Simulation summary

DFT-r2SCAN predicts that MoPd9Au2 (No. 123) has a field gradient Vzz (Mo) of 1.28 ×10²¹ V/m², a field gradient's asymmetry (Mo) of 0.00, a quadrupole coupling size (Mo) of 0.678 MHz and a highest NQR line (Mo) of 0.204 MHz.
r2SCAN+U predicts that CsSr2Cr2F11 (No. 139) has a field gradient Vzz (Cs) of -9.55 ×10²¹ V/m², a field gradient's asymmetry (Cs) of 0.00, a quadrupole coupling size (Cs) of 0.792 MHz, a highest NQR line (Cs) of 0.170 MHz, a field gradient Vzz (Sr) of -0.30 ×10²¹ V/m² and a field gradient's asymmetry (Sr) of 0.00.
r2SCAN+U+rVV10 gives RbMnSeCl6 (No. 1) a field gradient Vzz (Rb) of 2.16 ×10²¹ V/m², a field gradient's asymmetry (Rb) of 0.77, a quadrupole coupling size (Rb) of 6.97 MHz, a highest NQR line (Rb) of 3.81 MHz, a field gradient Vzz (Mn) of 2.01 ×10²¹ V/m² and a field gradient's asymmetry (Mn) of 0.39.
r2SCAN+rVV10 gives CsPuP2S7 (No. 14) a field gradient Vzz (Cs) of 3.76 ×10²¹ V/m², a field gradient's asymmetry (Cs) of 0.55, a quadrupole coupling size (Cs) of 0.312 MHz and a highest NQR line (Cs) of 0.065 MHz.
DFT-r2SCAN predicts that Y4ZnGa3 (No. 25) has a field gradient Vzz (Zn) of -2.60 ×10²¹ V/m², a field gradient's asymmetry (Zn) of 0.72, a quadrupole coupling size (Zn) of 7.67 MHz and a highest NQR line (Zn) of 2.13 MHz.
DFT-r2SCAN predicts that Hf2Zn2C (No. 166) has a field gradient Vzz (Hf) of 10.6 ×10²¹ V/m², a field gradient's asymmetry (Hf) of 0.00, a quadrupole coupling size (Hf) of 862 MHz, a highest NQR line (Hf) of 185 MHz, a field gradient Vzz (Zn) of -4.97 ×10²¹ V/m² and a field gradient's asymmetry (Zn) of 0.00.
r2SCAN+rVV10 predicts that Sc4Bi3Te (Cmmm) has a field gradient Vzz (Te) of 1.09 ×10²¹ V/m² and a field gradient's asymmetry (Te) of 0.54.
r2SCAN+U predicts that K2MnF6 (No. 225) has a field gradient Vzz (K) of 0.00 ×10²¹ V/m², a field gradient Vzz (Mn) of 0.00 ×10²¹ V/m², a field gradient Vzz (F) of 12.4 ×10²¹ V/m² and a field gradient's asymmetry (F) of 0.00.
DFT-r2SCAN predicts that Ba(O2)2 (No. 15) has a field gradient Vzz (Ba) of -6.68 ×10²¹ V/m², a field gradient's asymmetry (Ba) of 0.91, a quadrupole coupling size (Ba) of 38.1 MHz and a highest NQR line (Ba) of 21.5 MHz.
DFT-r2SCAN gives AgCu2SbS4 (No. 121) a field gradient Vzz (Ag) of 3.21 ×10²¹ V/m², a field gradient's asymmetry (Ag) of 0.00, a field gradient Vzz (Cu) of -0.61 ×10²¹ V/m², a field gradient's asymmetry (Cu) of 0.00, a quadrupole coupling size (Cu) of 3.26 MHz and a highest NQR line (Cu) of 1.63 MHz.
DFT-r2SCAN gives Hf5TiC6 (No. 12) a field gradient Vzz (Ti) of 0.04 ×10²¹ V/m², a field gradient's asymmetry (Ti) of 0.72, a quadrupole coupling size (Ti) of 0.263 MHz and a highest NQR line (Ti) of 0.053 MHz.
DFT-r2SCAN gives Rb2PtF8 (No. 12) a field gradient Vzz (Rb) of -3.73 ×10²¹ V/m², a field gradient's asymmetry (Rb) of 0.65, a quadrupole coupling size (Rb) of 12.1 MHz and a highest NQR line (Rb) of 6.44 MHz.
DFT-r2SCAN gives ScTiAl2 (No. 123) a field gradient Vzz (Sc) of 0.33 ×10²¹ V/m², a field gradient's asymmetry (Sc) of 0.00, a quadrupole coupling size (Sc) of 1.77 MHz, a highest NQR line (Sc) of 0.380 MHz, a field gradient Vzz (Ti) of -0.07 ×10²¹ V/m² and a field gradient's asymmetry (Ti) of 0.00.
DFT-r2SCAN gives MgAu7Al2 (No. 139) a field gradient Vzz (Mg) of 0.04 ×10²¹ V/m², a field gradient's asymmetry (Mg) of 0.00, a quadrupole coupling size (Mg) of 0.212 MHz, a highest NQR line (Mg) of 0.064 MHz, a field gradient Vzz (Al) of 0.77 ×10²¹ V/m² and a field gradient's asymmetry (Al) of 0.00.
DFT-r2SCAN predicts that Mn4NiPd5 (No. 12) has a field gradient Vzz (Ni) of 1.94 ×10²¹ V/m², a field gradient's asymmetry (Ni) of 0.45, a quadrupole coupling size (Ni) of 7.62 MHz and a highest NQR line (Ni) of 3.94 MHz.
DFT-r2SCAN gives Cs2RhU3O12 (No. 166) a field gradient Vzz (Cs) of 1.03 ×10²¹ V/m², a field gradient's asymmetry (Cs) of 0.08, a quadrupole coupling size (Cs) of 0.085 MHz, a highest NQR line (Cs) of 0.018 MHz, a field gradient Vzz (Rh) of -16.0 ×10²¹ V/m² and a field gradient's asymmetry (Rh) of 0.03.